Simulation summary

Q: What does RPBE//rev-vdW-DF2 give for cleavage of hydrogen from surface-bound CH<sub>2</sub>, with CH and H both staying adsorbed, on TaSi<sub>2</sub>(10-12) terminated by silicon (remark: not checked against measurements; the surface itself rearranges)?
A: The reaction energy with each species adsorbed separately is -0.14 eV.

Task: estimate the rev-vdW-DF2 result for CH<sub>3</sub>CH<sub>2</sub>CHCH<sub>2</sub>(ads) → CH<sub>3</sub>CHCHCH<sub>2</sub>(ads) + H(ads) on the Ru(10-15) surface (remark: not checked against measurements).
Answer: reaction energy with each species adsorbed separately -0.57 eV

Task: estimate the HSE06-D3(BJ)//r2SCAN+rVV10 with a CCSD(T) cluster correction result for the reaction N-SiH2(NEt2)* + NH2 → N-SiH(NEt2)* + NH3 (hydrogen abstraction by a radical; following N-H* + SiH2(NEt2)2 → N-SiH2(NEt2)* + HNEt2; the grafted Si is bonded to one NH of the surface) on β-Si<sub>3</sub>N<sub>4</sub>(0001) with NH<sub>2</sub> at 6.0 × 10¹⁴ cm⁻² and NH at 6.0 × 10¹⁴ cm⁻² (periodic cell with a 1.50 nm² cross section) (remark: not checked against measurements).
Answer: E(separated products) − E(separated reactants) -0.75 eV, reaction energy from isolated reactants to adsorbed products (before desorption) -1.05 eV and desorption energy of the gas-phase product 0.29 eV

Task: estimate the optB88-vdW//rev-vdW-DF2 result for cleavage of hydrogen from surface-bound CH<sub>2</sub>CHCHC, with CHCHCHC and H both staying adsorbed, on Al<sub>3</sub>Ti(110) terminated by aluminum (remark: not checked against measurements).
Answer: reaction energy with each species adsorbed separately 0.05 eV

Task: estimate the optB88-vdW//rev-vdW-DF2 result for the reaction CpH* → (Cp)* + H* on Al/Ni-terminated NiAl(110) precovered with 6.4 Al(CH3) per nm² (0.94 nm² cell) (remark: not checked against measurements).
Answer: reaction energy with each species adsorbed separately 1.31 eV

Q: What does RPBE//rev-vdW-DF2 give for Mo(NH)F<sub>4</sub>* dissociation to MoF<sub>4</sub>* + NH* on β-Mo<sub>2</sub>N(001) (Mo/N termination) (remark: this method puts whole depositions too far uphill)?
A: The reaction energy with each species adsorbed separately is 0.13 eV.

Task: estimate the RPBE//rev-vdW-DF2 result for the reaction BN(C(CH3)(NCH(CH3)2))(CH(CH3)2)* → iPr-amd* + B* on Co(0001) (iPr-amd: N,N'-diisopropylacetamidinate) (remark: not checked against measurements).
Answer: reaction energy with each species adsorbed separately 1.76 eV

Q: What does optB88-vdW//r2SCAN+rVV10 give for the reaction O-H* + SiMe3Cl → O-SiMe3* + HCl (SiMe3Cl = chlorotrimethylsilane) on amorphous SiO2 with 4.1 OH per nm² (1.45 nm² cell) (remark: not checked against measurements; one patch of a glass that a learned potential made; the slab has a lower form)?
A: The reaction energy to the adsorbed products, relative to the separated reactants is -0.76 eV, the ΔE, separated reactants → separated products is -0.40 eV and the desorption energy of the gaseous by-product is 0.36 eV.

Q: What does r2SCAN+rVV10//rev-vdW-DF2 give for the reaction CoH(PF3)4* → Co(PF3)4* + H* on Al/Co-terminated CoAl(110) (remark: this method puts whole depositions too far uphill; the slab's lower magnetic state isn't used)?
A: The reaction energy with each species adsorbed separately is -2.24 eV.

Task: estimate the r2SCAN+rVV10 result for the reaction [C4H10N]* + MoCl5 → Cl* + [C4H10N]MoCl4* at a full inhibitor layer of butylamine (bound by BuNH2 → C4H10N* + ½ H2; 5.9 per nm²), less one molecule per cell, on clean (110) surface of molybdenum (lateral cell area: 1.54 nm²) (remark: not checked against measurements).
Answer: reaction energy to the adsorbed products, relative to the separated reactants -4.46 eV and ΔE, separated reactants → separated products -0.80 eV

Q: What does optB88-vdW//rev-vdW-DF2 give for the reaction of adsorbed cyclo[C(CH)CHCHCHCH] with adsorbed O to adsorbed cyclo[C(C)CHCHCHCH] and OH on Ir(111) (remark: not checked against measurements)?
A: The reaction energy with each species adsorbed separately is 0.33 eV.

Task: estimate the rev-vdW-DF2 result for splitting of surface-bound SiIOC(CH<sub>3</sub>)(CHC(CH<sub>3</sub>)(O)) into acac* and SiI* on the Ni/Si-terminated (111) facet of NiSi (acac: acetylacetonate) (remark: not checked against measurements).
Answer: reaction energy with each species adsorbed separately -0.64 eV

Task: estimate the rev-vdW-DF2 result for BBB(ads) → B2(ads) + B(ads) on the Rh(111) surface (remark: not checked against measurements).
Answer: reaction energy with each species adsorbed separately 0.07 eV

Task: estimate the optB88-vdW//r2SCAN+rVV10 result for the reaction BuSH → SBu* + H* (by S-H scission, on the surface's metal atoms; BuSH = butanethiol) on clean TiN (100) facet (lateral cell area: 1.16 nm²) (remark: not checked against measurements).
Answer: reaction energy to the adsorbed products, relative to the separated reactants -1.27 eV

Task: estimate the r2SCAN+rVV10//rev-vdW-DF2 result for the decomposition of an adsorbed C6 chain to adsorbed CCCC and adsorbed C2 on aluminum-terminated RuAl(100) (chain-C6: a chain of bare carbon atoms) (remark: not checked against measurements).
Answer: reaction energy with each species adsorbed separately 0.18 eV

Task: estimate the rev-vdW-DF2 result for the CH<sub>2</sub>NC* fragmentation step giving CH<sub>2</sub>* + CN* on a RhAl(110) slab with an Al/Rh mixed termination (remark: not checked against measurements).
Answer: reaction energy with each species adsorbed separately -0.06 eV

Task: estimate the rev-vdW-DF2//r2SCAN+rVV10 result for the reaction N-H* + HfCp(OMe)3 → N-Hf(OMe)3* + CpH (HfCp(OMe)3 = (cyclopentadienyl)trimethoxohafnium) on AlN(0001), with NH2 on three in four of the top Al atoms and NH3 on the rest (1.00 nm² cell) (remark: not checked against measurements; the polar slab has an unscreened field).
Answer: reaction energy to the adsorbed products, relative to the separated reactants -0.71 eV, ΔE, separated reactants → separated products -0.40 eV, energy of the separated products relative to the separated reactants, with surface annealing -0.53 eV and desorption energy of the gaseous by-product 0.30 eV

Q: What does optB88-vdW//rev-vdW-DF2 give for CoF* → Co* + F* on CoSi(100) (Co/Si termination) (remark: this method puts whole depositions too far uphill)?
A: The reaction energy with each species adsorbed separately is -0.01 eV.

Task: estimate the rev-vdW-DF2//r2SCAN+rVV10 result for the reaction [C4H9N]H* + HfCl4 → [C4H9N]HfCl3* + HCl at a full inhibitor layer of butylamine (bound by BuNH2 → C4H10N* + ½ H2; 6.1 per nm²), less one molecule per cell, on clean (110) surface of tungsten (lateral cell area: 1.48 nm²) (remark: not checked against measurements; the separated products may be too high).
Answer: ΔE, separated reactants → separated products 1.46 eV

Q: What does rev-vdW-DF2 give for the Al(CH<sub>3</sub>)<sub>3</sub>* fragmentation step giving Al(CH<sub>3</sub>)<sub>2</sub>* + CH<sub>3</sub>* on an IrAl(110) slab with an Al/Ir mixed termination (remark: this method puts whole depositions too far uphill; a bond is so stretched that an adsorbate may be little more than its pieces)?
A: The reaction energy with each species adsorbed separately is -0.26 eV.

Q: What does ωB97M-V//r2SCAN+rVV10 give for the reaction SiH2(g) + H* → SiH3* (insertion in a surface bond) at a surface Si atom on H-covered Si(001)-2×1 (2.36 nm² cell) (remark: not checked against measurements; a structure isn't fully relaxed)?
A: The energy of reaction, from isolated reactants to product is -2.68 eV.

Task: estimate the rev-vdW-DF2 result for Al(C<sub>2</sub>H<sub>5</sub>)<sub>2</sub>* + TaF<sub>5</sub>* → Al(C<sub>2</sub>H<sub>5</sub>)<sub>2</sub>F* + TaF<sub>4</sub>* on Al<sub>3</sub>Ta(110) (Al termination) (remark: this method puts whole depositions too far uphill).
Answer: reaction energy with each species adsorbed separately -0.78 eV

Q: What does r2SCAN+rVV10 give for the reaction BuNH2 → C4H10N* + H* (by C-H scission; BuNH2 = butylamine) on clean (111) surface of copper (lateral cell area: 0.88 nm²) (remark: not checked against measurements; the product is barely a minimum)?
A: The reaction energy to the adsorbed products, relative to the separated reactants is 0.07 eV.

Q: What does r2SCAN+rVV10//rev-vdW-DF2 give for the dissociation of SiCl<sub>2</sub>N(C(CH<sub>3</sub>)(NCH<sub>3</sub>))(CH<sub>3</sub>)* into SiClN(C(CH<sub>3</sub>)(NCH<sub>3</sub>))(CH<sub>3</sub>)* and Cl* on Ni-terminated δ-Ni<sub>2</sub>Si(100) (cell axes b < a < c) (remark: not checked against measurements)?
A: The reaction energy with each species adsorbed separately is -0.38 eV.